DFT results

monoclinic ZrScV₁₀ intermetallic in No. 12; DFT-r2SCAN; ⟨d⟩ from the Sc site to its 14 NNs: 2.921 Å